interstitial O near the a-HfO₂/a-In₃GaZn₂O₈ interface, 1.0 Å into the amorphous HfO2 from interface 1, bonded to 2 Hf + 1 O + 1 Zn at charge +2, bonded to 1 Hf + 1 In + 1 Zn at charge -2 by r²SCAN (remark: one site in one model; shallow levels aren't counted) → stable charge state q at EF = EV (amorphous In₃GaZn₂O₈) 1 e, stable charge state with the Fermi level at the conduction band minimum of a-In₃GaZn₂O₈ -2 e
an O vacancy with added NH near the interface of amorphous Al2O3 on amorphous In3GaZn2O8, 0.4 Å into the amorphous In3GaZn2O8 from interface 1 by TASK (remark: one site in one model; shallow levels aren't counted; the passivant doesn't stay bonded at the defect; includes a wider rearrangement of the stack; a more oxidized form may be more stable) → stable charge state q at EF = EV (amorphous In₃GaZn₂O₈) 6 e